First-principles data

| crystal | symmetry | functional | density ρ [g/cm³] | average nearest-neighbour interatomic distance [Å] | lattice parameter a [Å] | b-axis lattice constant [Å] | c-axis lattice parameter [Å] | interaxial angle β in the conventional cell [deg] |
|---|---|---|---|---|---|---|---|---|
| Sn6S3Se2Te | P2/m | DFT-PBEsol | 5.848 | 2.933 | 7.242 | 4.185 | 10.25 | 90.14 |